Computed values

| formula | space group | case | functional | remark | result |
|---|---|---|---|---|---|
| amorphous form of InGaZnO4 | - | O atom (neighbours Ga at 1.91 Å (which has 4 O), In at 2.08 Å (5 O), Zn at 2.19 Å (4 O), In at 2.38 Å (3 O); 2.98 Å from the defect) at an O vacancy holding one H (charge -1; as H on metal; the missing O was bonded to 3 In and 1 Zn; nearest metals In at 2.1 Å, Zn at 2.3 Å, In at 2.5 Å, In at 2.8 Å and Ga at 3.0 Å) | HSE06 ΔSCF on r2SCAN geometries | not checked against measurements; a learned potential made the glass; it may ionize in a larger cell; metals trap two of the electrons, and in HSE06 such forms are almost never as stable as charge +1; includes a lasting rearrangement of the glass; without the cell's charged background, about 0.2 eV higher per unit of positive charge | core-level O 1s binding-energy shift (relative to its element's mean in the defect-free film) 0.59 eV |
| amorphous SiO2 on amorphous InGaZnO4 | - | O atom (bonded to 1 Si at 1.58 Å and 1 In at 1.98 Å with an angle of 153°; 2.7 Å from the defect's centre; 1.2 Å into the amorphous SiO2 from the interface) at an O vacancy (charge 0; 1.3 Å into the amorphous InGaZnO4 from the interface) in a stack | PBEsol ΔSCF on HSE06 geometries | atoms' shifts narrowly missed their lab check; one small model of the interface; includes a wider rearrangement of the stack | core-level O 1s binding-energy shift (relative to the same atom without the defect) 0.30 eV; initial-state part of the O 1s shift (relative to the same atom without the defect) 0.38 eV; final-state (screening) part of the O 1s shift (relative to the same atom without the defect) -0.08 eV |
| c-boron nitride | - | C-O pair (C_B–O_N), charge 0, atom: O with 3 B at 1.51 Å, part of the defect | HSE06 ΔSCF on r2SCAN geometries | such values missed their lab check | core-level O 1s binding-energy shift (relative to O on N's site at charge +1) -2.19 eV |
| bare RuAl(110) | - | O atom (bonded to C, and to Ru of the surface; one of 3 alike) of intact adsorbed tricarbonyl(2,3-dimethylbutadiene)ruthenium, coverage 1.00 per nm² | r2SCAN ΔSCF on r2SCAN+rVV10 geometries | not checked against measurements; at best metastable, as a reacted form is lower | core-level O 1s binding-energy shift (relative to O bonded to C in gaseous Ru(dmbd)(CO)3, after adding the adsorbate-free surface's work function) -3.48 eV; initial-state part of the O 1s shift (relative to O bonded to C in gaseous Ru(dmbd)(CO)3, after adding the adsorbate-free surface's work function) -0.46 eV; final-state (screening) part of the O 1s shift (relative to O bonded to C in gaseous Ru(dmbd)(CO)3, after adding the adsorbate-free surface's work function) -3.02 eV |
| amorphous oxide of In and Ga in the atomic ratio 1:2 | - | O atom (of those within 4 Å) whose 1s level changes most at interstitial H (charge -1) | HSE06 ΔSCF on r2SCAN geometries | not checked against measurements; a learned potential made the glass; without the cell's charged background, about 0.2 eV higher per unit of positive charge; some sites include a lasting rearrangement of the glass; most sites probably have a lower form | core-level O 1s binding-energy shift (relative to its element's mean in the defect-free film, mean over 8 sites) -0.44 eV; core-level O 1s binding-energy shift (relative to its element's mean in the defect-free film, lowest of 8 sites) -1.35 eV; core-level O 1s binding-energy shift (relative to its element's mean in the defect-free film, highest of 8 sites) 0.50 eV |
| α-cristobalite SiO2(101) slab with 4.9 Si-bound CH3 per nm² of surface | - | O atom (in O2; bonded to O, and to C of the surface) of reacted O2 (turned into CH3O2 (with CH3 from the slab, on Si)), coverage 0.61 per nm² | r2SCAN ΔSCF on r2SCAN+rVV10 geometries | not checked against measurements; other products may be lower; less sure, as electrons probably drifted into a level that the hole pulls down | core-level O 1s binding-energy shift (relative to O bonded to 2 H in gaseous H2O) -1.05 eV; final-state (screening) part of the O 1s shift (relative to O bonded to 2 H in gaseous H2O) -2.76 eV |
| amorphous HfO2 on an amorphous In3GaZn2O8 substrate | - | O atom (bonded to 1 Zn at 1.94 Å and 2 Hf at 2.03 to 2.15 Å; 0.1 Å into the amorphous HfO2 from the interface) in a stack | r2SCAN ΔSCF on HSE06 geometries | atoms' shifts narrowly missed their lab check; one small model of the interface; includes this model's interface dipole | core-level O 1s binding-energy shift (relative to the mean line inside the amorphous In3GaZn2O8) -0.15 eV |
| amorphous 2:1:1 indium-gallium-zinc oxide | - | O atom (of a hydroxyl; neighbours Ga at 1.87 Å (which has 4 O), Ga at 1.94 Å (6 O); H at 1.007 Å; 1.01 Å from the defect) at interstitial H (charge +1; as a hydroxyl; nearest metals Ga at 2.3 Å, In at 2.4 Å, Ga at 2.5 Å, Ga at 2.8 Å and In at 3.0 Å) | HSE06 ΔSCF on r2SCAN geometries | a learned potential made the glass; without the cell's charged background, about 0.2 eV higher per unit of positive charge | core-level O 1s binding-energy shift (relative to its element's mean in the defect-free film) 1.61 eV |
| HfO2/SiO2 on Si(001) (model 2) | - | O atom (bonded to 2 Si at 1.63 to 1.67 Å with an angle of 130°; 3.3 Å from the defect's centre; 1.1 Å into the amorphous SiO2 from the Si/SiO2 interface at the channel's lower face) at a Si dangling bond (backed by three Si) (charge 0; spin moment 1 μB; 0.6 Å into the Si from the Si/SiO2 interface at the channel's lower face) in a stack | PBEsol ΔSCF on HSE06 geometries | atoms' shifts narrowly missed their lab check; one small model of the interface; the mean of any spin-split line | core-level O 1s binding-energy shift (relative to the mean line inside the amorphous SiO2 on the channel's upper face without the defect) -1.01 eV |
| SiO2/Si(001) (model 2) | - | O atom (bonded to 2 Si at 1.62 to 1.64 Å with an angle of 145°; 4.3 Å from the defect's centre; 0.9 Å into the amorphous SiO2 from the interface) at an O vacancy (charge 0; 0.9 Å into the Si from the interface) in a stack | PBEsol ΔSCF on HSE06 geometries | atoms' shifts narrowly missed their lab check; one small model of the interface | core-level O 1s binding-energy shift (relative to the same atom without the defect) 0.03 eV; initial-state part of the O 1s shift (relative to the same atom without the defect) 0.03 eV; final-state (screening) part of the O 1s shift (relative to the same atom without the defect) 0.00 eV |
| monoclinic hafnia | P21/c, No. 14 | C at an interstitial site (C_i), charge +4, atom: O with 1 C at 1.39 Å and 3 Hf at 2.22 to 2.81 Å, 1.4 Å from the defect | PBEsol ΔSCF on r2SCAN geometries | such values missed their lab check | core-level O 1s binding-energy shift (relative to the same site in the perfect crystal) 2.87 eV; core-level O 1s binding-energy shift (relative to the mean over O's sites in the perfect crystal) 2.63 eV |
| amorphous 1:2:1 indium-gallium-zinc oxide | - | O atom (neighbours Ga at 1.87 Å (which has 4 O), Ga at 2.07 Å (5 O), Zn at 2.20 Å (5 O), In at 2.21 Å (5 O); 3.01 Å from the defect) at interstitial H (charge -1; as H on metal; nearest metals Zn at 1.6 Å, In at 2.2 Å, Ga at 2.2 Å, Ga at 3.3 Å and Zn at 3.6 Å) | LAK ΔSCF on r2SCAN geometries | not checked against measurements; a learned potential made the glass; usually not the lowest form at this charge; includes a lasting rearrangement of the glass; without the cell's charged background, about 0.2 eV higher per unit of positive charge | core-level O 1s binding-energy shift (relative to its element's mean in the defect-free film) 0.02 eV |